HSE06 predicts that the sulfur–vacancy complex (SO–VO) in monoclinic HfO2 (charge -1, spin 1/2, on the O site with 3 Hf at a mean 2.08 Å and the O site with 3 Hf at a mean 2.08 Å, about C1 symmetry, nucleus: S with 4 Hf at 2.37 to 3.03 Å and 1 O at 2.72 Å, part of the defect, 2.37 Å from the atom with the most spin) (remark: this charge is never the stable one; the isotropic part lacks core polarization) has a ³³S principal hyperfine coupling constant of smallest magnitude of -1.83 MHz, a ³³S A-tensor eigenvalue with the middle absolute value of -3.50 MHz and a largest-magnitude principal component of A(³³S) of -4.21 MHz.